Computed values

HfAuAl [F-43m, No. 216] was studied in r2SCAN, where its Fröhlich polaron constant α of conduction electrons equals 0.141, its electron polaron binding energy equals 3.3 meV, its electron polaron effective mass equals 0.41 m_e and its mean polar LO phonon energy equals 23 meV. Within r2SCAN, YPdGa [Pnma, No. 62] is found to have a maximum phonon energy of 26 meV. Within r2SCAN, HgAu2F8 [P4/mcc, No. 124] is found to have a one-dimensional r.m.s. amplitude of vibration of mercury atoms at 0 K of 0.036 Å, a one-dimensional r.m.s. amplitude of vibration of gold atoms at 0 K of 0.036 Å and a one-dimensional r.m.s. amplitude of vibration of fluorine atoms at 0 K of 0.069 Å. Within r2SCAN+rVV10, BaLa2Se4 [I-42d, No. 122] is found to have a heat of formation of -2.38 eV atom⁻¹. Within r2SCAN, NaBa4Ru3O12 [P63mc] is found to have a u_rms,∥c(O, 298 K) of 0.095 Å and a 298 K rms displacement ⟨u_⊥c²⟩^(1/2) of oxygen atoms of 0.096 Å. Na3TlO2 [Pnma, No. 62] was studied in r2SCAN, where its Δa/a (%) per 1% ΔV/V equals 0.30, its Δb/b (%) per 1% ΔV/V equals 0.32 and its percent expansion of the c axis for 1% volume expansion equals 0.39. Within r2SCAN+rVV10, ScSiTe3 [P-31m] (at 300 K) is found to have a κ_lat (a axis) of 6.6 W/m·K, a LTC along the b-axis of 6.6 W/m·K and a lattice thermal conductivity along [001] of 1.3 W/m·K. Within r2SCAN + SOC, Tl2CdGeTe4 [I-42m, No. 121] (remark: The undoped crystal's own electrons and holes change the coefficient by 10 μV/K or more up to 10¹⁹ per cm³ at 600 K and up to 10¹⁹ at 900 K, and the second set's often at heavier doping and lower temperature too. Those values, of which some even have their sign reversed, hang on the gap, and on giving electrons and holes the same relaxation time. r2SCAN usually makes a gap too narrow. HSE06 gives these bands a gap of 0.59 eV) is found to have an intrinsic Seebeck coefficient at 300 K with DOS scattering of -54 μV K⁻¹, an intrinsic Seebeck coefficient at 600 K with DOS scattering of 38 μV K⁻¹ and an intrinsic Seebeck coefficient at 900 K with DOS scattering of 35 μV K⁻¹. Within r2SCAN+rVV10 and r2SCAN, AgAlSiSe4 [I-4, No. 82] is found to have a Fröhlich polaron constant α of conduction electrons of 0.434, an electron polaron binding energy of 15 meV, an electron polaron effective mass of 0.27 m_e, a hole Fröhlich parameter α_h of 0.833, a hole-polaron binding energy E_b of 30 meV and a hole polaron effective mass of 1.1 m_e. Ca4N2S [Cmcm, No. 63] was studied in r2SCAN, where its energy above the ground-state hull equals 17 meV/atom, its atomization energy per atom equals 4.35 eV atom⁻¹ and its crystal density equals 2.76 g/cm3. Within r2SCAN+rVV10, rubidium tetrachloroaurate(III) [C2/c, No. 15] is found to have a one-dimensional r.m.s. amplitude of vibration of rubidium atoms at 0 K of 0.059 Å, a one-dimensional r.m.s. amplitude of vibration of gold atoms at 0 K of 0.041 Å and a one-dimensional r.m.s. amplitude of vibration of chlorine atoms at 0 K of 0.066 Å. Within r2SCAN+U, nickel orthotitanate [Fd-3m, No. 227] (at 300 K) is found to have a 50% thermal conductivity accumulation frequency of 73 cm⁻¹ and a 90% thermal conductivity accumulation frequency of 189 cm⁻¹. Within r2SCAN, YScCF2 [P3m1] is found to have a Raman shift of the strongest line of 283 cm⁻¹, a percent of the area under the Raman spectrum due to the strongest band of 54, an absolute Raman scattering efficiency of the strongest line of 1200 ×10⁻⁹ per cm per sr, a total Raman efficiency S_tot of 2300 ×10⁻⁹ per cm per sr and a Tr(ε_∞)/3 of 6.43. CB electrons in Ca2Pd(PO4)2 [C2/m, No. 12] was studied in r2SCAN + SOC, where its thermopower at 300 K for a doping level of 1e+18 cm⁻³ equals -738 μV K⁻¹, its thermopower at 300 K for a doping level of 1e+19 cm⁻³ equals -540 μV K⁻¹, its thermopower at 300 K for a doping level of 1e+20 cm⁻³ equals -340 μV K⁻¹ and its thermopower at 300 K for a doping level of 1e+21 cm⁻³ equals -133 μV K⁻¹. Within r2SCAN, CsCl-type TmCd [Pm-3m] is found to have a temperature coefficient of resistance (TCR) at 300 K of 0.34 % per K, an electrical resistivity at 77 K of 4.3 μΩ·cm, an electrical resistivity ρ at 300 K of a 8 nm wire oriented along the most favourable of the three axes of 31 μΩ·cm, an electronic mean free path λ at T = 300 K weighted by contribution to the current of 6.1 nm, a Drude relaxation time at 300 K of 10 fs and a Wiedemann–Franz estimate of κ_e at T = 300 K of 35 W/m·K. Within r2SCAN+rVV10 and r2SCAN, CsLiBr2 [P4/nmm, No. 129] is found to have a wavenumber ν̃ of the most intense IR line of 197 cm⁻¹, an intensity of the strongest infrared line of 426 km/mol, a summed IR intensity ΣI_IR of 661 km/mol and a maximum polar LO phonon wavenumber of 374 cm⁻¹.